Simulation summary

Calculations on BaSr2PdBO2N [P4/nmm] with r²SCAN+rVV10 yield a modulus of rigidity (G) of 51 GPa and a Young's modulus of 129 GPa.
With r²SCAN+U, we obtain for VP2O7 [P-1] a modulus of rigidity (G) of 41 GPa and a Young's modulus of 94 GPa.